Simulation summary

Crystal  Space group  System  Method  Remark  Substitution energy [eV]
Sr4TiCoO8  Cmmm  As substituting for O (next to 1 Co), 1 in 16  DFT-HSE06  -  3.8
D022 NbAl3  I4/mmm  nickel on the niobium site (NiNb), 1 in 9  DFT-r2SCAN  -  1.9
Rh2S3  Pbcn  P substituting for S (site 1 of 2), 1 in 24  SevenNet-0+D3(BJ) (machine-learned potential)  -  0.1
VP2O7  P21  niobium on the vanadium site (Nb_V), 1 in 4  AM05  doubtful: it includes the strain energy of another functional's geometry  -1.6
Mg2PdGa3  P63/mmc  cadmium on the gallium site (CdGa), 1 in 18  DFT-HSE06  -  0.4
Sr3TaAl2O9  P-3m1  Si substituting for Al, 1 in 6  DFT-HSE06  -  -1.8
KPO2F2  Pnma  germanium on the phosphorus site (GeP), 1 in 4  DFT-r2SCAN  doubtful: two programs disagree under PBEsol  5.0
Fe13Ge3  Pm-3m  gold on the germanium site (AuGe), 1 in 6  DFT-r2SCAN  -  0.7